DFT results

| crystal | case | method | remark | mean q_Bader(Ru) before modification, lifted surface Ru bonded to 6 added Cl atoms [e] | mean net Bader charge after modification, lifted surface Ru atoms bonded to 6 added Cl atoms [e] | average length of the intact Ru–Ru back bonds before surface modification, for a lifted surface Ru that binds 6 added Cl [angstrom] | avg. d(Ru–Ru) of intact backbonds after modification (lifted surface Ru bound to 6 added Cl) [angstrom] |
|---|---|---|---|---|---|---|---|
| Ru(0001) precovered with 1/4 ML O in hcp hollow sites (2×2) after adsorption of 15.9 Cl atoms per nm² | 1.01 nm² cell | r²SCAN+rVV10 | a rebuilt layer, which a real surface needn't reach | 0.11 | 1.05 | 2.700 | 2.697 |